Within RPBE, SnSi(100) [I-4m2] (16.1 Å film) is found to have a density of electronic states g(E) within roughly 0.2 eV on either side of the Fermi level of 0.411 states/eV per atom.
A sheet of NbWSe4 [Cm] (3 layers) was studied in PBE+D3(BJ), where its density of electronic states g(E) within roughly 0.2 eV on either side of the Fermi level equals 0.507 states/eV per atom.
PtNiGe2(010) [P2_1/m] (3.6 Å film) was studied in PBEsol, where its density of electronic states g(E) within roughly 0.2 eV on either side of the Fermi level equals 0.510 states/eV per atom.
RhSi (rhodium silicide) [P2_1/c] was studied in PW91 (remark: doubtful), where its density of electronic states g(E) within roughly 0.2 eV on either side of the Fermi level equals 0.094 states/eV per atom.